DFT results

At the PET-OMat-S (machine-learned potential) level, Pt$_6$W$_3$Cr$_2$V in C2/m, no. 12 shows an atomic volume of 14.9 Å³/atom.

According to DFT-LDA, NiAs-type titanium monosulfide ([11-20], [1-100] shear strain component = +1.5%) has a density of electronic states g(E) within roughly 0.2 eV on either side of the Fermi level of 0.550 states/eV per atom, a mean Fermi speed of 2.795 10⁵ m/s, a strain energy per atom of 0.600 meV/atom and a τ of 1.021 GPa.

At the LAK level, AlGa$_2$Tl$_2$Sb$_5$ in R3m, no. 160 shows a density of electronic states g(E) within roughly 0.2 eV on either side of the Fermi level of 0.035 states/eV per atom.

According to HSE06 hybrid DFT, AlGa$_2$InSb$_2$As$_2$ in Cm, no. 8 has an atomic volume of 27.3 Å³/atom.